First-principles data

P substituting for Si at the interface between Ti3SiC2(0001) and 4H-SiC(0001), 3.05×10¹⁴ per cm² / hybrid DFT (HSE06) (remark: the cell has a built-in field; an idealized interface; the same calculation in r2SCAN failed its lab check on Si and Ge) / n-type Schottky barrier height: 0.51 eV / SBH for holes: 2.62 eV
Hf2P2O9 on top of 4H-SiC / r²SCAN with hybrid band edges (remark: a learned potential made the glass) / valence band offset (barrier for holes): 2.47 eV
I41/amd TiO2 (112) grown on I4/mmm BaO2 (001) / r²SCAN+rVV10 with HSE06 band edges / VBO (film relative to the substrate): -2.42 eV / CBO (film relative to the substrate): -2.69 eV
P63/mmc Be (0001)/F-43m CdS (110) stack / r²SCAN+rVV10 / shortest film–substrate distance: 2.07 angstrom / potential step due to the interface dipole: 1.08 eV
P63/mcm Zr5Si3(10-10) on F-43m ZnS(110) / r²SCAN+rVV10 (remark: this method failed a lab check: work of separation) / work of separation: 2.34 J m⁻²
BeTe (001)/ZrH interface / DFT (r2SCAN) / interface energy: 0.09 J m⁻²
Pm-3n Nb3Au(100) on I-43d Y2C3(100) / r²SCAN+rVV10 / work of separation: 2.79 J m⁻² / shortest film–substrate distance: 2.06 angstrom / contact potential: 0.15 eV
N in place of Ge or Si at the interface of NiSi0.5Ge0.5(10-1) on Si0.5Ge0.5(111), 1.88×10¹⁴ per cm² / DFT (r2SCAN) (remark: another sort of site lies lower; a nearly equal site gives another shift; an idealized interface; this method failed its lab check) / n-type Schottky barrier height: 0.27 eV / SBH for holes: 0.33 eV
film of Fddd TiGe2 (111) on R-3m CuGaO2 (01-12) / r²SCAN+rVV10 with HSE06 band edges (remark: this method failed a lab check: a barrier's change between two metals on one substrate) / Schottky barrier height for electrons: 0.86 eV / Schottky barrier height for holes: 1.58 eV
P-6m2 NbN (10-10)/P42/mnm IrO2 (110) stack / r²SCAN+rVV10 / work of separation: 1.49 J m⁻² / shortest film–substrate distance: 2.16 angstrom / contact potential: -0.52 eV
W(110) on BaO-ended BaZrO3(001) (cubic perovskite structure) / r²SCAN+rVV10 with HSE06 band edges (remark: the interface didn't stay intact) / Schottky barrier height for electrons: 1.35 eV
P-3m1 HfSe2(0001) on R-3c Ga2O3(0001) / r²SCAN+rVV10 / work of separation: 0.40 J m⁻² / shortest film–substrate distance: 2.90 angstrom / potential step due to the interface dipole: -0.64 eV